an adatom of O on free-standing monolayer InSe
functional: hybrid DFT (HSE06)
remark: the same atoms are lower as another defect; such sites, shapes and spins missed their lab check
height of the O atom above the sheet's outer atomic plane (charge +1): 0.31 Å
Bader charge of the O atom (charge +1): -1.13 e
net spin moment (charge 0): 0.0 μB
distance from the O atom to its nearest neighbour, Se (charge 0): 1.74 Å
height of the O atom above the sheet's outer atomic plane (charge 0): 0.34 Å
Bader charge of the O atom (charge 0): -1.13 e